Calculations on a Si atom (bonded to H and 3 N) of intact adsorbed SiH(NMe2)3 on pristine (001) facet of C54-type TiSi2 (coverage 0.64 per nm²) with r2SCAN+rVV10 (remark: the thin slab distorts; the surface is metastable, as it has a lower form) yield a length of the Si–H bond of 1.52 Å, a shortest Si–N bond of 1.70 Å, a maximum Si–N bond length of 1.72 Å and a vertical distance above the highest heavy atom of the adsorbate-free surface of 3.3 Å.